Computed values

r2SCAN+rVV10 predicts that the band of the antisymmetric N-C stretch of CH3 bonded to N (mixed with the skeletal bend at Si bonded to C, two N and O; rock of CH3 bonded to N; one mode per cell) at the reacting site after the step O-H* + SiMe2(NMe2)2 → O-SiMe(NMe2)2* + CH4 on a-SiO2 surface at a coverage of 4.1 OH/nm² (simulation cell of 1.5 nm²) (remark: not checked against measurements; one small patch, and a learned potential made the glass; the product may have lower forms) has an infrared intensity I_⊥ (per cell, field perpendicular to the surface plane) of 39 km/mol. DFT-PBEsol gives the band of the rock of SiH3 bonded to Si (2 modes per cell) at the reacting site after the step Si2H6(g) → Si2H5* + H* (at two bonded surface atoms (bare Ge and bare Ge)) on otherwise H-covered Si(110) (1.3 nm² cell) (remark: not checked against measurements; the product may have lower forms; rough, from few k-points) an in-plane infrared intensity I_x + I_y per cell of 48 km/mol. DFT-PBEsol gives the band of the antisymmetric Mo-C stretch of C bonded to Mo and O (mixed with the skeletal bend at C bonded to Mo and O; 2 modes per cell) at the reacting site after the step Mo(CO)6 → Mo(CO)5* + CO on β-Si3N4(0001) with 6.0 NH2 and 6.0 NH per nm² (1.5 nm² cell) (remark: not checked against measurements; the product may have lower forms) an infrared intensity I_⊥ (per cell, field perpendicular to the surface plane) of 0.4 km/mol.